Simulation summary

When ScBa2TaO6 (space group P4/mmm) (P4/mmm ordered phase, 67% dissimilar pairs) is calculated with SevenNet-0 (machine-learned potential), the shear modulus (VRH average) is 85.82 GPa, the Young's modulus (Voigt–Reuss–Hill average) is 214.1 GPa, the highest zone-center phonon frequency of the computed cell is 773.9 cm-1, the configurational energy (Pmm2 ordering taken as zero) is -33.59 meV atom⁻¹, the Poisson's ratio (Hill) is 0.248 and the longitudinal acoustic velocity (polycrystalline average) is 6.104 km s⁻¹.